Within r²SCAN+U, Ba<sub>7</sub>Fe(BO<sub>3</sub>)<sub>6</sub> (R-3, #148) is found to have a per-atom electron population of the occupied Ba(5p) states of 5.9, a DOS-weighted average of E − E<sub>F</sub> over occupied Ba 5p states of -10.50 eV, a per-atom electron population of the occupied Fe(3d) states of 5.6, a DOS-weighted average of E − E<sub>F</sub> over occupied Fe 3d states of -6.06 eV, a per-atom electron population of the occupied B(2p) states of 1.1 and a DOS-weighted average of E − E<sub>F</sub> over occupied B 2p states of -3.90 eV.